Simulation summary

Compound & System & Functional & Shortest Si-Mo distance from the solute [Å] & Bader charge of the Si solute [e] & Voronoi volume of the Si solute [Å³] \\
\hline
grain-boundary Si in bcc Mo, S3 (112)[11̄0] symmetric tilt boundary & lowest-energy site, one solute atom per 0.73 nm² & DFT (r2SCAN) & 2.65 & -0.58 & 15.6 \\